Simulation summary

With r2SCAN+rVV10, we obtain for the reaction W-O + H2O → W-OH + H-O of one molecule with one W-O bond in vitreous WO3 (bare glass before the molecule comes, one 1.84 Å W–O bond chosen for a low-energy product, attacked W bonded to 4 O, leaving O bonded to 2 W at 122° to the reacting bond) (remark: a learned potential made the glass; its cells are open ones, with large voids) a Bader charge of the attacked W of 2.89 e and a Bader charge of the leaving O of -1.07 e.